Calculated properties

## amorphous InGaZnO4, Ga atom (bonded to 4 O at 1.80 to 1.90 Å), defect-free, quenched sample 2
HSE06 on r2SCAN geometries results
remark: such values missed their lab check; a learned potential made the glass
quadrupole interaction constant C_Q of the ⁷¹Ga nucleus: 17.9 MHz

## non-crystalline Ga2O3, Ga atom (bonded to 4 O; 3.77 Å from the defect) at an O vacancy (charge +2; the missing O was bonded to 3 Ga; nearest metals Ga at 1.7 Å, Ga at 2.0 Å, Ga at 2.0 Å, Ga at 3.0 Å and Ga at 3.5 Å)
LAK on r2SCAN geometries results
remark: such values missed their lab check; a learned potential made the glass; includes a lasting rearrangement of the glass; the sign means little, as η is near 1
quadrupole interaction constant C_Q of the ⁷¹Ga nucleus: 2.7 MHz

## amorphous InGaZnO_x (In/Ga/Zn molar ratio 1/3/2), Ga atom (bonded to 4 O at 1.82 to 1.88 Å), quenched, defect-free, sample ID 5
r2SCAN meta-GGA results
remark: such values missed their lab check; a learned potential made the glass
quadrupole interaction constant C_Q of the ⁷¹Ga nucleus: 7.6 MHz
electric field gradient asymmetry parameter: 0.78

## amorphous In-Ga oxide (In:Ga = 1:2), Ga atom (bonded to 5 O; 3.62 Å from the defect) at interstitial H (charge -1; as a hydroxyl; nearest metals In at 2.6 Å, In at 2.7 Å, Ga at 2.9 Å, Ga at 3.0 Å and Ga at 3.2 Å)
HSE06 on r2SCAN geometries results
remark: such values missed their lab check; a learned potential made the glass; metals trap two of the electrons, and in HSE06 such forms are almost never as stable as charge +1; includes a lasting rearrangement of the glass
quadrupole interaction constant C_Q of the ⁷¹Ga nucleus: 18.3 MHz